Within hybrid DFT (HSE06), a vacancy of N next to interstitial H in wurtzite AlN [P63mc] (charge +1, spin 1/2, about C1 symmetry, nucleus: Al with 3 N at 1.85 to 1.89 Å, with the most spin) (remark: this charge is never the stable one; the isotropic part lacks core polarization) is found to have an a_iso(²⁷Al) of 240 MHz and a b(²⁷Al) = (A∥ − A_iso)/2 of 22.7 MHz.
A vacancy of Al in θ-Al2O3 [C2/m] (charge -2, spin 1/2, on the Al site with 4 O at a mean 1.77 Å, about Cs symmetry, nucleus: Al with 4 O at 1.75 to 1.77 Å, 4.31 Å from the atom with the most spin, mean of 2 alike) was studied in PBEsol on HSE06 geometries (remark: the isotropic part lacks core polarization), where its a_iso(²⁷Al) equals 1.05 MHz and its b(²⁷Al) = (A∥ − A_iso)/2 equals 0.35 MHz.